Calculated properties

1. gas-phase dissociative electron attachment e⁻ + HfCpBr3 → HfBr3 + Cp⁻: PBE0-D3(BJ)//ωB97X-D3(BJ) (remark: not checked against measurements) thermochemical reaction threshold ΔE(0 K) 2.76 eV
2. gas-phase dissociative electron attachment e⁻ + BMe3 → BMe2 + CH3⁻: r²SCAN-D4//ωB97X-D3(BJ) (remark: not checked against measurements) thermochemical reaction threshold ΔE(0 K) 4.20 eV
3. the gas-phase dissociative ionization e⁻ + Hf(NMe2)2(OEt) → Hf(NMe2)(OEt)⁺ + NMe2 + 2 e⁻: PBE0-D3(BJ)//ωB97X-D3(BJ) (remark: not checked against measurements) thermochemical reaction threshold ΔE(0 K) 9.44 eV
4. dissociative attachment process e + Si(GeH3)F3 → F⁻ + Si(GeH3)F2 in the gas phase: B2GP-PLYP-D3(BJ)//ωB97X-D3(BJ) (remark: not checked against measurements) thermochemical reaction threshold ΔE(0 K) 3.40 eV
5. gas-phase dissociative electron attachment e⁻ + BMe2I → BMeI + CH3⁻: PBE0-D3(BJ)//ωB97X-D3(BJ) (remark: not checked against measurements) thermochemical reaction threshold ΔE(0 K) 4.40 eV
6. electron-impact production of Cl⁺ from gaseous ZrCl with neutral Zr and 2 free electrons in the final state: r²SCAN-D4//ωB97X-D3(BJ) (remark: not checked against measurements; a ground state's spin is unsure; an atom's spin-orbit lowering may be too small) thermochemical reaction threshold ΔE(0 K) 18.11 eV
7. the gas-phase dissociative electron attachment e⁻ + GeMe2(NH2) → GeMe2 + NH2⁻: B2GP-PLYP-D3(BJ)//ωB97X-D3(BJ) (remark: not checked against measurements; a structure keeps a stray imaginary mode) thermochemical reaction threshold ΔE(0 K) 1.90 eV
8. the gas-phase ion-pair formation e⁻ + SnH(NH2)3 → Sn(NH2)3⁺ + H⁻ + e⁻: r²SCAN-D4//ωB97X-D3(BJ) (remark: not checked against measurements; a structure keeps a stray imaginary mode) thermochemical reaction threshold ΔE(0 K) 8.85 eV